Calculated properties

HSE06+D3 run on CFN in #44, under 2 GPa pressure finished: calculated minimum direct band gap = 7.691 eV, harmonic mean of the directional hole effective masses = 2.838 m0
r2SCAN meta-GGA run on NiIr2 in #164, under biaxial strain of +1.5% in the (11-20) plane finished: calculated band gap = 0.00 eV